crystal, functional, initial-state Hf-O bond length for the ligand that is lost [angstrom], summed Wiberg-Mayer bond order to the departing ligand, inverse compliance constant of the breaking bond [N/m], net Bader charge on the leaving group in the reactant [e], electronic dissociation energy to frozen fragments [kJ mol⁻¹]
gas-phase reaction Hf(OiPr)4 → Hf(OiPr)3 + OiPr, PBE0-D3(BJ), 1.920, 0.97, 378, -0.67, 513
gas-phase reaction Hf(OSiMe3)4 → Hf(OSiMe3)3 + OSiMe3, PBE0-D3(BJ), 1.931, 0.95, 381, -0.68, 592
gas-phase reaction HfCl3(OiPr) → HfCl3 + OiPr, PBE0-D3(BJ), 1.857, 1.18, 502, -0.56, 545
gas-phase reaction Hf(NMe2)3(OCH2CF3) → Hf(NMe2)3 + OCH2CF3, PBE0-D3(BJ), 1.960, 0.85, 305, -0.73, 530